Formula & Space group & System & Theory & Result \\
\hline
HfVF6 & Fm-3m & - & harmonic phonons (r2SCAN, with PBEsol+U's Born charges) & lowest zone-center optical phonon frequency from r2SCAN (imaginary modes shown as negative) -11 1/cm; highest zone-centre mode frequency from r²SCAN, neglecting LO–TO splitting 651 1/cm; r2SCAN frequency of the softest cell-doubling mode (imaginary shown as negative) -9 1/cm; maximum phonon frequency (r2SCAN) 654 1/cm \\
LiPd & P-6m2 & - & r2SCAN, harmonic & lowest zone-center optical phonon frequency from r2SCAN (imaginary modes shown as negative) 190 1/cm; highest zone-centre mode frequency from r²SCAN, neglecting LO–TO splitting 397 1/cm; r2SCAN frequency of the softest cell-doubling mode (imaginary shown as negative) 49 1/cm; most negative vibrational frequency with the r2SCAN meta-GGA (0 if all frequencies are real) 0 1/cm; maximum phonon frequency (r2SCAN) 458 1/cm; mode-averaged phonon frequency ω_avg from the r2SCAN meta-GGA 231 1/cm \\
Sr3Nb2O7 & P4_2/mnm & - & r2SCAN, harmonic & lowest zone-center optical phonon frequency from r2SCAN (imaginary modes shown as negative) 46 1/cm; highest zone-centre mode frequency from r²SCAN, neglecting LO–TO splitting 739 1/cm; r2SCAN frequency of the softest cell-doubling mode (imaginary shown as negative) 26 1/cm; most negative vibrational frequency with the r2SCAN meta-GGA (0 if all frequencies are real) 0 1/cm; maximum phonon frequency (r2SCAN) 739 1/cm; mode-averaged phonon frequency ω_avg from the r2SCAN meta-GGA 296 1/cm \\
ScNiH4 & Cmc21 & - & r2SCAN, harmonic & lowest zone-center optical phonon frequency from r2SCAN (imaginary modes shown as negative) 111 1/cm; highest zone-centre mode frequency from r²SCAN, neglecting LO–TO splitting 1913 1/cm; r2SCAN frequency of the softest cell-doubling mode (imaginary shown as negative) 73 1/cm; most negative vibrational frequency with the r2SCAN meta-GGA (0 if all frequencies are real) 0 1/cm; maximum phonon frequency (r2SCAN) 1931 1/cm; mode-averaged phonon frequency ω_avg from the r2SCAN meta-GGA 765 1/cm \\
SrZrGeO5 & C2/c & element: Sr & r2SCAN, harmonic & lowest zone-center optical phonon frequency from r2SCAN (imaginary modes shown as negative) 51 1/cm; highest zone-centre mode frequency from r²SCAN, neglecting LO–TO splitting 856 1/cm; r2SCAN frequency of the softest cell-doubling mode (imaginary shown as negative) 35 1/cm; most negative vibrational frequency with the r2SCAN meta-GGA (0 if all frequencies are real) 0 1/cm; maximum phonon frequency (r2SCAN) 859 1/cm; mode-averaged phonon frequency ω_avg from the r2SCAN meta-GGA 353 1/cm \\
Ti3WN6 & Cmc2_1 & - & r2SCAN, harmonic & lowest zone-center optical phonon frequency from r2SCAN (imaginary modes shown as negative) 51 1/cm; highest zone-centre mode frequency from r²SCAN, neglecting LO–TO splitting 967 1/cm; r2SCAN frequency of the softest cell-doubling mode (imaginary shown as negative) 38 1/cm; most negative vibrational frequency with the r2SCAN meta-GGA (0 if all frequencies are real) 0 1/cm; maximum phonon frequency (r2SCAN) 985 1/cm; mode-averaged phonon frequency ω_avg from the r2SCAN meta-GGA 420 1/cm \\
CaPb3 & Pm-3m & - & r2SCAN, harmonic & lowest zone-center optical phonon frequency from r2SCAN (imaginary modes shown as negative) -26 1/cm; highest zone-centre mode frequency from r²SCAN, neglecting LO–TO splitting 150 1/cm; r2SCAN frequency of the softest cell-doubling mode (imaginary shown as negative) 35 1/cm; most negative vibrational frequency with the r2SCAN meta-GGA (0 if all frequencies are real) -26 1/cm; maximum phonon frequency (r2SCAN) 151 1/cm \\
Ti3ON3 & I-43m & - & r2SCAN, harmonic & lowest zone-center optical phonon frequency from r2SCAN (imaginary modes shown as negative) 96 1/cm; highest zone-centre mode frequency from r²SCAN, neglecting LO–TO splitting 650 1/cm; r2SCAN frequency of the softest cell-doubling mode (imaginary shown as negative) 88 1/cm; most negative vibrational frequency with the r2SCAN meta-GGA (0 if all frequencies are real) 0 1/cm; maximum phonon frequency (r2SCAN) 683 1/cm; mode-averaged phonon frequency ω_avg from the r2SCAN meta-GGA 402 1/cm \\
NaAuIn2 & Cmcm & - & r2SCAN, harmonic & lowest zone-center optical phonon frequency from r2SCAN (imaginary modes shown as negative) 51 1/cm; highest zone-centre mode frequency from r²SCAN, neglecting LO–TO splitting 185 1/cm; r2SCAN frequency of the softest cell-doubling mode (imaginary shown as negative) 33 1/cm; most negative vibrational frequency with the r2SCAN meta-GGA (0 if all frequencies are real) 0 1/cm; maximum phonon frequency (r2SCAN) 185 1/cm; mode-averaged phonon frequency ω_avg from the r2SCAN meta-GGA 104 1/cm \\
Sr2In2O5 & Pbcm & - & r2SCAN, harmonic & lowest zone-center optical phonon frequency from r2SCAN (imaginary modes shown as negative) -20 1/cm; highest zone-centre mode frequency from r²SCAN, neglecting LO–TO splitting 605 1/cm; r2SCAN frequency of the softest cell-doubling mode (imaginary shown as negative) -19 1/cm; most negative vibrational frequency with the r2SCAN meta-GGA (0 if all frequencies are real) -20 1/cm; maximum phonon frequency (r2SCAN) 624 1/cm \\
Ga2SiS & I-42d & - & r2SCAN, harmonic & lowest zone-center optical phonon frequency from r2SCAN (imaginary modes shown as negative) 85 1/cm; highest zone-centre mode frequency from r²SCAN, neglecting LO–TO splitting 412 1/cm; r2SCAN frequency of the softest cell-doubling mode (imaginary shown as negative) 68 1/cm; most negative vibrational frequency with the r2SCAN meta-GGA (0 if all frequencies are real) 0 1/cm; maximum phonon frequency (r2SCAN) 418 1/cm; mode-averaged phonon frequency ω_avg from the r2SCAN meta-GGA 224 1/cm \\
Ba2La2Se5 & Cmcm & - & r2SCAN+rVV10, harmonic & lowest zone-center optical phonon frequency from r2SCAN (imaginary modes shown as negative) 17 1/cm; highest zone-centre mode frequency from r²SCAN, neglecting LO–TO splitting 198 1/cm; r2SCAN frequency of the softest cell-doubling mode (imaginary shown as negative) 13 1/cm; most negative vibrational frequency with the r2SCAN meta-GGA (0 if all frequencies are real) 0 1/cm; highest phonon frequency from r2SCAN with van der Waals corrections 205 1/cm; mode-averaged phonon frequency ω_avg from the r2SCAN meta-GGA 109 1/cm \\